First-principles data

Rh (space group Fm-3m), free-standing 1.21 nm thick (110) film, 9-atomic-layer slab, ordered F adsorption on the top side at a coverage of 9.8 × 10¹⁴ atoms/cm² by r2SCAN meta-GGA (remark: magnetic here, unlike the bulk, perhaps spuriously; functionals differ widely on its moments) → DOS at E_F per conductor atom 1.22 states/(eV atom)
Ru2Al3 intermetallic (space group I4/mmm), free-standing 0.44 nm diameter [110] nanowire, modeled as a periodic Al3Ru2 cell of 5 atoms by PBEsol on rescaled r2SCAN geometries (remark: functionals differ widely on its moments; its moments gain little, and may vanish with more k-points) → DOS at E_F 0.839 states/(eV atom)
hafnium silicide HfSi2 (space group Cmcm), free-standing 0.82 nm diameter [001] nanowire, modeled as a periodic Hf4Si8 cell of 12 atoms by r2SCAN meta-GGA (remark: magnetic here, unlike the bulk, perhaps spuriously; functionals differ widely on its moments; another spin state competes) → DOS at E_F 0.412 states/(eV atom)
cobalt silicide CoSi2 (space group Fm-3m), antisite disorder, Bragg–Williams order parameter 0.89, with 1 for perfect order and 0 for complete disorder, initialized ferromagnetically by DFT (PBEsol) → DOS at E_F 0.34 states/(eV atom), energy per atom relative to the perfect crystal 0.077 eV atom⁻¹
Cu (space group Fm-3m), randomly placed Mn atoms on Cu sites, defect-to-lattice-site ratio 2.9:100, initial spin moments aligned parallel by r2SCAN on PBEsol geometries (remark: from only two cells; this functional tends to overestimate metals' moments) → DOS at E_F 0.30 states/(eV atom)
CuAl2 intermetallic (space group I4/mcm), randomly placed Ru atoms on Cu sites, concentration 9% on the copper sublattice, 2.9 per 100 sites overall by LDA on PBEsol geometries → DOS at E_F 0.35 states/(eV atom)
TiSi2 (space group Fddd), free-standing 1.24 nm thick (111) film, with a the shortest axis and c the longest, 20 atomic layers, both faces Si-terminated and cut 0.28 Å above the next Si layer, with 4.4 H atoms/nm² adsorbed in an ordered layer on the top face by RPBE on rescaled r2SCAN geometries → DOS at E_F per conductor atom 0.417 states/(eV atom)
Ti36Al24N40 with an amorphous structure, from a melt-quench simulation by DFT (PBEsol) (remark: a learned potential made the glass) → DOS at E_F 0.43 states/(eV atom)
Re (space group P63/mmc), free-standing 3.11 nm thick (10-10) film, 26 atomic layers, both faces Re-terminated and cut 0.80 Å above the next layer by r2SCAN meta-GGA → DOS at E_F 0.769 states/(eV atom)
Cu2Al3 intermetallic (space group P-3m1), free-standing 2.99 nm thick (0001) film, 30 atomic layers thick, Al surface and Cu subsurface layers on each side, 0.95 Å apart before relaxation by r2SCAN meta-GGA (remark: magnetic here, unlike the bulk, perhaps spuriously; another spin state competes) → DOS at E_F 0.254 states/(eV atom)
tantalum carbide TaC (space group Fm-3m), free-standing 0.6 nm diameter [110] nanowire, modeled as a periodic Ta4C4 cell of 8 atoms by PBEsol on rescaled r2SCAN geometries → smeared DOS at E_F (Fermi level inside the gap) 0.168 states/(eV atom)
PtAl intermetallic (space group P2_13), free-standing 2.1 nm diameter [100] nanowire, modeled as a periodic Al58Pt58 cell of 116 atoms by PBEsol on rescaled r2SCAN geometries → DOS at E_F 0.356 states/(eV atom)
Co (space group Fm-3m), free-standing 1.1 nm thick (110) film, 9 atomic layers by RPBE on rescaled PBEsol geometries (remark: a lower magnetic state may have been missed) → DOS at E_F 1.21 states/(eV atom)
Ru (space group P6_3/mmc), randomly placed Zn atoms on Ru sites, 3.1 defects per 100 lattice sites by LDA on PBEsol geometries → DOS at E_F 0.83 states/(eV atom)
RuAl intermetallic (space group Pm-3m), antisite disorder, Bragg–Williams order parameter 0.91, with 1 for perfect order and 0 for complete disorder, initialized ferromagnetically by DFT (PBEsol) → DOS at E_F 0.72 states/(eV atom), energy per atom relative to the perfect crystal 0.050 eV atom⁻¹
Ta48Al12N40 with an amorphous structure, from a melt-quench simulation by DFT (PBEsol) (remark: a learned potential made the glass) → DOS at E_F 0.37 states/(eV atom)
Ti30Si45O25 with an amorphous structure, from a melt-quench simulation by DFT (PBEsol) (remark: its elements have begun to separate, so it may depend on the cell's size; a learned potential made the glass) → DOS at E_F 0.44 states/(eV atom)
Al3Sc (space group Pm-3m), free-standing 1.3 nm thick (110) film, 9 atomic layers, both faces Al-terminated, with 4.2 F atoms/nm² adsorbed in an ordered layer on the top face by PBEsol on rescaled r2SCAN geometries → DOS at E_F per conductor atom 0.430 states/(eV atom)
Al2Sc intermetallic (space group Fd-3m), free-standing 1.96 nm thick (111) film, 17 atomic layers thick, Al surface and Sc subsurface layers on each side, 1.64 Å apart before relaxation by r2SCAN meta-GGA → DOS at E_F 0.494 states/(eV atom)
niobium silicide NbSi2 (space group P6_222), free-standing 1.08 nm diameter [2-1-10] nanowire, modeled as a periodic Nb10Si20 cell of 30 atoms by PBEsol on rescaled r2SCAN geometries (remark: partly reconstructed from the ideal cut; functionals differ widely on its moments; its moments gain little, and may vanish with more k-points) → DOS at E_F 0.490 states/(eV atom)
Mo (space group Im-3m), randomly placed Cl atoms on Mo sites, 12.0 defects per 100 lattice sites by LDA on PBEsol geometries (remark: many defects may have changed form on relaxing) → DOS at E_F 0.66 states/(eV atom)
Pt2Al3 intermetallic (space group P-3m1), free-standing 1.48 nm thick (01-12) film, number of atomic layers N = 21 by RPBE on rescaled r2SCAN geometries → DOS at E_F 0.325 states/(eV atom)
niobium arsenide NbAs (space group I4_1md), free-standing 4.12 nm thick (001) film, 28 atomic layers thick, inequivalent surfaces, Nb termination on top by RPBE on rescaled r2SCAN geometries → DOS at E_F 0.214 states/(eV atom)
nickel silicide NiSi (space group Pnma), randomly placed W atoms on Ni sites, concentration 24% on the nickel sublattice, 12.0 per 100 sites overall by LDA on PBEsol geometries (remark: a cell changed shape, which a film might not allow) → DOS at E_F 0.39 states/(eV atom)